First-principles data

Formula  Symmetry  Method  Remark  Magnetic moment [μ_B/atom]
TlAl31Ge16Te16  P2  HSEsol  -  0.0
Ag3Al  P4/nmm  DFT (r2SCAN)  -  0.0
Nb6PdGa  Pm-3  revTPSS  -  0.0
β-Zn2P2O7  C2/m  hybrid DFT (HSE06)  -  0.0
Sr7Mg16GaO24  Fmm2  DFT (r2SCAN)  the magnetic order is undecided  0.0
La2Y2O  P4/mmm  DFT (r2SCAN)  -  0.0
Y5Ga3  C2/c  DFT (r2SCAN)  -  0.0
Ba18Sr35PbO54  P1  DFT (r2SCAN)  -  0.0